Simulation summary

wurtzite InN (P63mc), Cd on In's site, with the pure elements as reservoirs by DFT-HSE06 (remark: an unsure finite-size correction; not converged with the cell's size; not checked against measurements) -> formation energy with Fermi level in mid gap 2.61 eV, most stable charge with Fermi level in mid gap 0.00 e, formation energy with Fermi level at valence band top (charge 0) 2.61 eV
hydroxylated α-Al2O3(1-102), with 4.1 terminal OH and 4.1 bridging OH per nm², band of the bend of OH bonded to three Al (the 3rd highest in wavenumber of 4 such; one mode per cell) at the reacting site after the step O-H* + HfCl4 → O-HfCl3* + HCl, 1.2 nm² cell by rev-vdW-DF2 (remark: not checked against measurements; the product may have lower forms) -> infrared intensity (per cell, field normal to the surface) 0.6 km/mol
the aqueous cleavage of the Al-N bond of Al(NH2)2(NH3)-NHAl(NH2)2(NH3) (a cluster model of AlN) by HF, 3 further explicit waters, etchant at 1 mol/L, a path on which the metal first binds the new group by PBE0-D3(BJ)/SMD//B3LYP-D4 (remark: this method missed its lab check; includes the metal's uptake of water; the metal may hold too few waters; forms with a further bridge, which can be much lower, were left out) -> Gibbs energy of the reactant complex relative to the separated reactants (25 °C) -249.2 kJ/mol, Gibbs energy of the first transition state relative to the separated reactants (Al-F forms, 25 °C) -198.5 kJ/mol, Gibbs energy of the intermediate relative to the separated reactants (with the bond whole and a new group other than water on the metal, 25 °C) -246.1 kJ/mol, Gibbs energy of the second transition state relative to the separated reactants (Al-N breaks, 25 °C) -200.8 kJ/mol, Gibbs energy of the product complex relative to the separated reactants (25 °C) -259.6 kJ/mol
Ge(111) capped by a monolayer of H, one on each topmost Ge, etch step (*Ge)SiBr3 + Br(g) → *Ge• + SiBr4(g) (Br• breaking the last Si-Ge back bond, from the Si side), in-plane supercell area: 1.25 nm2 by r2SCAN+rVV10 (remark: not checked against measurements; the gas has taken charge in one state, which semilocal DFT tends to put too low; without the halogen atom's spin-orbit coupling) -> adsorption energy before reaction (negative if bound) -0.38 eV
a-InGaO (In:Ga = 2:1), O atom (bonded to 2 In and 1 Ga; to 3 In and 1 Ga without the defect; 2.74 Å from the defect) at an O vacancy holding two H (charge +2; as one H on metal and a hydroxyl; the missing O was bonded to 1 In and 2 Ga; nearest metals Ga at 2.0 Å, Ga at 2.1 Å, In at 2.4 Å, In at 3.0 Å and Ga at 3.7 Å) by DFT-r2SCAN (remark: not checked against measurements; a learned potential made the glass; without the cell's charged background, about 0.2 eV higher per unit of positive charge; with the core hole its sign may differ) -> initial-state O 1s binding-energy shift (relative to its element's mean in the defect-free film) 0.26 eV, initial-state O 1s binding-energy shift (relative to the same atom without the defect) -0.35 eV
coherent periodic TiO2/HfO2 multilayer in the anatase structure with (001)-oriented layers, 2/1 cation-layer sequence, relaxed at zero stress, symmetry C2/c, ideal anatase axes, a ≤ b, 0 K single domain, strain frozen by DFT-PBEsol (remark: the same calculation in r2SCAN+rVV10 missed its lab check) -> mean static permittivity 40.8, static permittivity normal to the layers 21.3, static permittivity along a 50.6, static permittivity along b 50.6, static permittivity along c 21.4
aqueous-phase hydrolysis of the Hf-O linkage by H3O⁺ in the Hf(OH)3-OHf(OH)3 cluster representing HfO2, hydrolysis in 1 M etchant with 2 extra explicit solvent waters by PBE0-D3(BJ)/SMD//B3LYP-D4 (remark: this method missed its lab check; the change with temperature is unreliable; the metal has fewer neighbors than in many solids, so may react far more easily than its film; the metal may hold too few waters; ωB97M-V's barriers on metals are below measured ones; forms with a further bridge, which can be much lower, were left out) -> log10 of the Eyring rate per bond in s⁻¹ (80 °C, 1 mol/L of etchant) 5.6, log10 of the Eyring rate per bond in s⁻¹ (160 °C, 1 mol/L of etchant) 7.0
a-GaZnO (Ga:Zn = 1:2), O atom (neighbours Ga at 1.82 Å (which has 4 O), Ga at 1.89 Å (4 O), Ga at 1.91 Å (4 O); 2.5 Å from the defect) at an O vacancy (charge +2; the missing O was bonded to 2 Ga and 2 Zn; nearest metals Zn at 2.1 Å, Ga at 2.2 Å, Ga at 2.5 Å, Zn at 2.6 Å and Zn at 3.1 Å) by LAK on r2SCAN geometries (remark: such values missed their lab check; a learned potential made the glass; includes a lasting rearrangement of the glass) -> quadrupole coupling C_Q of ¹⁷O 5.98 MHz, field-gradient asymmetry η 0.28